DFT results

tetragonal Rh-Sn compound RhSn2 (I4/mcm), biaxially strained by -1% in the (001) plane; AM05; DOS within ~0.2 eV of EF 0.408 states/eV per atom
trigonal strontium magnesium iron oxide (Sr3MgFe2O9) (P-3m1); LAK; CBM effective mass 0.62 m0